Calculated properties

r²SCAN+rVV10 run on P21/c ZrO2(11-1) on P2/c LuTaO4(11-1), fit 2 finished: separation work = 2.04 J m-2, d_min (film–substrate) = 2.04 Å, dipole potential step across the interface = -0.764 eV
r²SCAN+rVV10 run on AlWO4 (20-1)/tetragonal barium titanate (110) finished: separation work = 0.690 J m-2, d_min (film–substrate) = 1.80 Å, dipole potential step across the interface = 1.14 eV
r2SCAN run on bismuth deposited on aluminum antimonide (110) finished: interface energy E_int = 0.632 J m-2
r2SCAN run on YTaN2 in Pnma, #62 finished: heat of formation = -1.6 eV per atom
r²SCAN+rVV10 with HSE06 band edges run on platinum silicide (011) on BaAl2Te4 (100) (remark: this method failed a lab check: a barrier's change between two metals on one substrate) finished: Schottky barrier Φn = 0.579 eV, Schottky barrier Φp = 1.43 eV
r²SCAN with HSE06 band edges run on tungsten mononitride–amorphous zirconia interface (remark: a learned potential made the glass; doubtful) finished: Schottky barrier Φp = 3.81 eV
r2SCAN run on Zr2Ga3 in Fdd2 finished: net magnetization = 0.0 μB per atom
HSE06+SOC run on germanium/Al0.3125Ga0.6875As0.625P0.375 interface, strained to Ge (110) (remark: this method failed a lab check: barrier for electrons) finished: conduction-band edge of Al0.3125Ga0.6875As0.625P0.375 above that of Ge = 0.324 eV
r²SCAN+rVV10 with HSE06 band edges run on zinc diselenide (110)/cobalt triantimonide (110) heterointerface finished: valence-band edge of ZnSe2 above that of CoSb3 = -0.321 eV, conduction-band edge of ZnSe2 above that of CoSb3 = 0.538 eV
r²SCAN+rVV10 run on zinc selenide (110)/ferroelectric orthorhombic hafnium oxide (110) finished: separation work = 0.853 J m-2, d_min (film–substrate) = 1.90 Å, dipole potential step across the interface = 1.33 eV
r²SCAN+rVV10 run on nickel monoaluminide (110)/ruthenium (10-10) finished: separation work = 4.25 J m-2, d_min (film–substrate) = 2.27 Å, V_CPD = 0.0467 eV
r²SCAN+rVV10 with HSE06 band edges run on 2D heterostructure MoSeTe/ZrSSe (remark: unreliable, as it has next to no gap) finished: conduction-band edge of MoSeTe above that of ZrSSe = 1.29 eV
r²SCAN+rVV10 run on aluminum (111)/magnesium pyrovanadate (010) finished: d_min (film–substrate) = 1.82 Å, dipole potential step across the interface = -0.788 eV
r²SCAN+rVV10 run on RbTmS2 (0001)/hexagonal molybdenum ditelluride (0001) finished: separation work = 0.217 J m-2, d_min (film–substrate) = 3.74 Å, dipole potential step across the interface = -2.16 eV
r²SCAN+rVV10 run on SrHg (111)/CaMg2As2 (0001) (remark: this method failed a lab check: work of separation) finished: separation work = 0.863 J m-2
r²SCAN+rVV10 with HSE06 band edges run on magnesium (0001) on platinum disulfide (0001) (remark: this method failed a lab check: a barrier's change between two metals on one substrate) finished: Schottky barrier Φn = 0.612 eV, Schottky barrier Φp = 0.588 eV